Task: estimate the PET-OMAD-S (machine-learned potential) result for a neutral vacant Se site in NbWS2Se2 in P-6m2 (24-atom cell, from the pure elements) (remark: doubtful: it includes the strain energy of another functional's geometry).
Answer: formation energy E_f 2.41 eV

Task: estimate the LDA result for a neutral vacant Zr site (8-fold site) in Zr3HfO8 in I-42m (24-atom cell, from the pure elements) (remark: doubtful: it includes the strain energy of another functional's geometry).
Answer: formation energy E_f 17.76 eV

Q: What does MACE-MPA-0 (machine-learned potential) give for a neutral As-on-In antisite (site 1 of 6) in In6PAs3Sb2 in P3m1 (36-atom cell, from the pure elements)?
A: The formation energy E_f is 0.34 eV.

Q: What does MACE-MPA-0 (machine-learned potential) give for a neutral vacant W site (next to 6 Te) in MoW3Se5Te3 in P3m1 (36-atom cell, from the pure elements) (remark: doubtful: it includes the strain energy of another functional's geometry)?
A: The formation energy E_f is 1.12 eV.

Q: What does PBE give for a neutral Mo-on-Se antisite defect (next to 3 Mo) in MoTiS3Se in P3m1 (36-atom cell, from the pure elements) (remark: doubtful: it includes the strain energy of another functional's geometry)?
A: The formation energy E_f is 3.42 eV.

Task: estimate the PBEsol result for a neutral vacant Co site in Al2CuCo in P4/mmm (32-atom cell, from the pure elements).
Answer: formation energy E_f 1.02 eV

Q: What does PET-OMat-S (machine-learned potential) give for a neutral Ti-on-Al antisite in TiNi6Al in P4/mmm (32-atom cell, from the pure elements)?
A: The formation energy E_f is -0.07 eV.

Task: estimate the PBE result for a neutral O vacancy (next to 3 Mg and 1 Pb) in Mg4SnPbO8 in F-43m (28-atom cell, from the pure elements).
Answer: formation energy E_f 1.82 eV